First-principles data

compound & case & method & remark & lasting energy change (of the relaxed slab and whatever left it, at rest, over the untouched slab and the free projectile) [eV] \\
\hline
clean (100) surface of silicon with buckled dimers in a p(2×2) arrangement & one impact of a neutral 15 eV Ar atom, incident along the normal, aimed at a point 0.1 Å from the highest Si atom, on a line that passes 0.10 Å from Si at the top and 1.82 Å from Si 1.4 Å below the top, slab at 0 K & r2SCAN+rVV10 on r2SCAN geometries & not checked against measurements; not converged with the k-mesh; one trajectory, not a mean & 1.12 \\